Computed values

Task: estimate the HSE06 (relaxed in HSE06) result for substitutional F on the O site in amorphous Ga-Zn-O (Ga:Zn = 1:2) (E<sub>F</sub> at the CBM, chemical potentials referenced to ½F<sub>2</sub> and ½O<sub>2</sub>) (remark: a learned potential made the glass; not checked against measurements).
Answer: σ of the defect formation energy E^f over all sampled sites for q = +1 0.31 eV